DFT results

Formula	Space group	Case	Functional	Remark	Result
InP (indium(III) phosphide)	-	point defect $\mathrm{Ta_{In}}$, charge-neutral, N↑ − N↓ = 2	HSE06 (partly with r²SCAN force constants) + T-matrix and Boltzmann transport	the same calculation in r2SCAN missed its lab check; leaves out scattering by the defect's spin or reorientation; from a small supercell, whose images affect the defect strongly	defect concentration n$_{d}$ that lowers κ$_{L}$ by 10% at 300 K 1.4e+19 cm⁻³; defect concentration n$_{d}$ that lowers κ$_{L}$ by 50% at 300 K 2e+20 cm⁻³
L12 NbRu$_{3}$	Pm$\bar{3}$m	-	RPBE	not checked against measurements	areal ballistic conductance for transport normal to the (001) plane 1.50 ×10¹⁵ S/m²; areal ballistic conductance for transport normal to the (110) plane 1.49 ×10¹⁵ S/m²; areal ballistic conductance for transport normal to the (111) plane 1.52 ×10¹⁵ S/m²; average Sharvin conductance per unit area over all plane orientations 1.51 ×10¹⁵ S/m²
GaN (gallium(III) nitride)	-	point defect $\mathrm{Rh_{i}}$, total magnetization (μB): 1 for q = +2, 2 for q = +1	HISS	such values missed their lab check	emission linewidth at 0 K for electron capture by the +2 charge state 0.47 eV; emission FWHM at 0 K for hole capture in charge state +1 0.40 eV
a-InZnO (In:Zn = 1:1)	-	Zn atom (bonded to 5 O at 1.93 to 2.27 Å), quenched sample no. 3, free of defects	LAK on r²SCAN geometries	such values missed their lab check; a learned potential made the glass	⁶⁷Zn quadrupole coupling constant (C_Q) -10.0 MHz
amorphous InGaZnO4	-	Ga atom (neighbours O at 1.88, 1.91, 1.95, 1.99 and 2.17 Å; nearest metal Zn at 3.07 Å; 4.42 Å from the defect) at an O vacancy (charge +1; the missing O was bonded to 3 In and 1 Ga; nearest metals In at 2.1 Å, In at 2.2 Å, In at 2.3 Å, Ga at 2.3 Å and Ga at 3.3 Å)	LAK on r²SCAN geometries	a learned potential made the glass; it may ionize in a larger cell; this form is never the stable one in HSE06	s-orbital spin population in the atom's PAW sphere 0.005 electrons; atomic p spin population (PAW sphere) 0.004 electrons; l = 2 spin population in the atom's PAW augmentation sphere 0.001 electrons
Ru (ruthenium metal)	Fm$\bar{3}$m	tensile loading in the [100] direction, uniaxial stress state	DFT (r2SCAN)	past the first instability in r2SCAN	volume change at 22.5% tensile strain 10.7 %; volume change at 25% tensile strain 11.9 %; volume change at 27.5% tensile strain 13.0 %; volume change at 30% tensile strain 14.2 %
reaction Ti(N(CH3)2)(NH2)* → Ti(N(CH3)2)* + NH2* on N/Ti-terminated TiN(100)	-	-	rev-vdW-DF2	this method missed its lab check; the saddle has no imaginary mode on a rigid slab	barrier height from the adsorbed reactant to the transition state 2.08 eV
Ge(100)-(2×1), with one SH and one H on each dimer, and every SH on the same side of the row	-	recoil ejection of SH from the surface, single trajectory, recoil energy 3.325 eV, whole SH group kicked along the outward surface normal, 1 S–Ge bond to the surface, group's S atom 0.23 Å below the topmost atom, 1.28 nm² cell, 0 K	r²SCAN molecular dynamics	-	instantaneous restoring force experienced by the SH moiety at time 13.09 fs 1.93 eV/Å; instantaneous restoring force experienced by the SH moiety at time 26.08 fs 1.74 eV/Å; instantaneous restoring force experienced by the SH moiety at time 45.88 fs 1.33 eV/Å; instantaneous restoring force experienced by the SH moiety at time 70.08 fs 0.60 eV/Å; instantaneous restoring force experienced by the SH moiety at time 103.08 fs 0.30 eV/Å